Within ωB97M(2)//PBE0-D3(BJ), the gas-phase reaction Ti(MeCp)(OH)3 → Ti(MeCp)(OH)2 + OH (remark: not checked against measurements) is found to have a bond dissociation enthalpy at 298 K of 401.1 kJ/mol.

Within DFT-HSE06, Sr3Ge2N2 (P2_1/m) (relaxed using the r2SCAN functional, b the shortest axis and c the longest) is found to have a product ρλ of resistivity and mean free path (constant mean free path, from the conductivity's mean over directions) of 51.0 ×10⁻¹⁶ Ω m².

the CH2CH* + O* → C2H2* + OH* step on the (111) surface of Pt was studied in RPBE//rev-vdW-DF2 (remark: not checked against measurements), where its reaction energy (each species adsorbed separately) equals 0.00 eV.

the gas-phase reaction La(OiPr)3 → La(OH)(OiPr)2 + propene was studied in CCSD(T)//PBE0-D3(BJ) (remark: not checked against measurements), where its reaction enthalpy at 298 K equals 63.1 kJ/mol.

Within RPBE//rev-vdW-DF2, the reaction Rh(cod)* → Rh(cyclo[CH2CH2CHCHCH2CHCHCH])* + H* on Rh(211) (cod: 1,5-cyclooctadiene) is found to have an activation barrier from the adsorbed reactant of 0.69 eV.

CaRh2Ge2 (I4/mmm) (relaxed using the r2SCAN functional) was studied in LAK, where its product ρλ of resistivity and mean free path (constant mean free path, along a) equals 21.6 ×10⁻¹⁶ Ω m², its product ρλ of resistivity and mean free path (constant mean free path, along c) equals 14.2 ×10⁻¹⁶ Ω m² and its product ρλ of resistivity and mean free path (constant mean free path, from the conductivity's mean over directions) equals 18.4 ×10⁻¹⁶ Ω m².

Mo (Im-3m) (under [210] uniaxial tensile stress) was studied in RPBE, where its true tensile stress (at 1% tensile strain) equals 2.96 GPa, its true tensile stress (at 2.5% tensile strain) equals 7.23 GPa, its true tensile stress (at 5% tensile strain) equals 13.7 GPa, its true tensile stress (at 7.5% tensile strain) equals 18.8 GPa, its true tensile stress (at 10% tensile strain) equals 22.5 GPa and its true tensile stress (at 11.2% tensile strain) equals 23.5 GPa.

Within B3LYP-D4/C-PCM with no outer waters, aqueous [Sc(H2O)7]³⁺ (capped octahedral, singlet) is found to have a highest harmonic wavenumber of 3821 cm-1.